r²SCAN+rVV10 predicts that the etch step (*O)3Si(OCH3) + HF(g) → (*O)2SiF(OCH3) + *OH (HF breaking the Si-O back bond) on α-cristobalite SiO2(101) surface with 4.9 OCH3 groups per nm² (1.63 nm² supercell) has a theoretical thin-slab bandgap (before the etch step, surface states included) of 6.24 eV and a theoretical electronic band gap of the thin slab in the transition structure, with surface states included of 6.13 eV.